r2SCAN+D4 predicts that a (0001)-oriented surface of BiAl₃O₆ (P3̄, no. 147) has an ionization energy of 4.67 eV.
r2SCAN+rVV10 gives a (010)-oriented surface of CdTeO₄ (P2/c, no. 13) an ionization energy of 7.39 eV.
r²SCAN predicts that the (10-14) surface of α-NaAlO2 (R-3m) has an ionization energy of 5.41 eV.
r2SCAN+rVV10 predicts that the (01-12) surface of KH3F4 (R-3c) has an ionization energy of 9.75 eV.
r2SCAN+rVV10 gives a (0001)-oriented surface of Ba₃Al₂Si₂H₄ (R3̄m, no. 166) an ionization energy of 4.00 eV.
r2SCAN+rVV10 predicts that a (011̄2)-oriented surface of AuGaO₂ (R3̄m, no. 166) has an ionization energy of 4.93 eV.
r2SCAN+D4 predicts that a (010)-oriented surface of BOF (Pca2₁, no. 29) has an ionization energy of 10.89 eV.
r²SCAN gives a (101̄0)-oriented surface of MgTaAsS (P6₃mc, no. 186) an ionization energy of 4.68 eV.
r²SCAN gives the (110) surface of MgMoO3 (C2/m) an ionization energy of 4.12 eV.
r2SCAN+rVV10 predicts that a (100)-oriented surface of β-CdUO₄ has an ionization energy of 7.08 eV.
r2SCAN+rVV10 predicts that a (001)-oriented surface of CdI (I4/mmm, no. 139) has an ionization energy of 5.75 eV.
r²SCAN predicts that a (111̄)-oriented surface of TmCuS₂ (P2/m, no. 10) (remark: 4f levels left out) has an ionization energy of 4.79 eV.
r²SCAN predicts that a (001)-oriented surface of PbFCl-type NdSeF (remark: 4f levels left out) has an ionization energy of 6.42 eV.
r2SCAN+rVV10 predicts that a (130)-oriented surface of KY₂CuS₄ (Cmcm, no. 63) has an ionization energy of 4.48 eV.
r2SCAN+rVV10 predicts that the (0001) surface of Cd2Br3 (P-3m1) has an ionization energy of 6.36 eV.
r2SCAN+D4 predicts that a (0001)-oriented surface of YI₃ (R3̄, no. 148) has an ionization energy of 6.83 eV.
r2SCAN+rVV10 gives the (001) surface of TlAg2AuTe2 (C2/m) an ionization energy of 3.63 eV.
r²SCAN predicts that the (11-1) surface of HfZrO4 (P-1) has an ionization energy of 6.79 eV.
rev-vdW-DF2 gives a (011̄2)-oriented surface of ZnSnF₆ (R3̄, no. 148) an ionization energy of 10.12 eV.
r2SCAN+rVV10 gives a (100)-oriented surface of BaGa₂Te₄ (P4/nbm, no. 125) an ionization energy of 5.56 eV.
r²SCAN gives the (011) surface of NdPaN2Se (Pnnm) (remark: 4f levels left out) an ionization energy of 5.27 eV.
r2SCAN+rVV10 predicts that a (010)-oriented surface of NaGaI₂ (Cmcm, no. 63) has an ionization energy of 4.90 eV.
r2SCAN+rVV10 gives a (011̄2)-oriented surface of MgHgO₂ (R3̄m, no. 166) an ionization energy of 6.09 eV.
r2SCAN+rVV10 predicts that the (110) surface of CrTiO5 (C2/c) (no spin) has an ionization energy of 8.73 eV.